Computed values

Formula	Symmetry	System	Method	Remark	Result
TiCrAlC	P-6m2	(11-20)-oriented surface, t_film = 7.3 Å	r2SCAN+rVV10	-	density of electronic states g(E) within roughly 0.2 eV on either side of the Fermi level 0.518 states/eV per atom; spin polarization near the Fermi level 12.84 %; largest atomic spin magnetic moment 2.579 μB
BaCuSi	P-6m2	(11-20)-oriented surface, t_film = 10.3 Å	r2SCAN meta-GGA	-	density of electronic states g(E) within roughly 0.2 eV on either side of the Fermi level 0.723 states/eV per atom
MnFe2CoNi2	P4mm	(110) surface, 6.9 Å film	HSE06 hybrid DFT	doubtful	density of electronic states g(E) within roughly 0.2 eV on either side of the Fermi level 0.308 states/eV per atom
Ag2In	Pnma	(100)-oriented surface, t_film = 11.9 Å	DFT (PBEsol)	doubtful	density of electronic states g(E) within roughly 0.2 eV on either side of the Fermi level 0.372 states/eV per atom
GdNiAl	P-62m	(10-10)-oriented surface, t_film = 17.7 Å	r2SCAN meta-GGA	-	density of electronic states g(E) within roughly 0.2 eV on either side of the Fermi level 0.676 states/eV per atom; spin polarization near the Fermi level 19.88 %; largest atomic spin magnetic moment 7.292 μB
TaNb2Mo3	Amm2	-	optB88-vdW	-	density of electronic states g(E) within roughly 0.2 eV on either side of the Fermi level 0.646 states/eV per atom
ScHf2Si2	P4/mbm	(100)-oriented surface, t_film = 10.5 Å	TM	-	density of electronic states g(E) within roughly 0.2 eV on either side of the Fermi level 1.055 states/eV per atom
TaSi2C3	I-4m2	(100)-oriented surface, t_film = 6.3 Å	DFT (PBEsol)	-	density of electronic states g(E) within roughly 0.2 eV on either side of the Fermi level 0.361 states/eV per atom
Pd3Au	I4/mmm	-	DFT-LDA	-	density of electronic states g(E) within roughly 0.2 eV on either side of the Fermi level 1.672 states/eV per atom; average Fermi velocity 2.334 10⁵ m/s
ScNiGa2	Cmcm	(010) surface, 18.9 Å film	r2SCAN meta-GGA	-	density of electronic states g(E) within roughly 0.2 eV on either side of the Fermi level 0.461 states/eV per atom
BaSbAs	P21/m	(010)-oriented surface, t_film = 4.3 Å	r2SCAN meta-GGA	-	density of electronic states g(E) within roughly 0.2 eV on either side of the Fermi level 1.125 states/eV per atom
Mn2Fe3Co2	C2/m	-	HSE06 hybrid DFT	-	density of electronic states g(E) within roughly 0.2 eV on either side of the Fermi level 0.369 states/eV per atom; spin polarization near the Fermi level -39.55 %; largest atomic spin magnetic moment 3.784 μB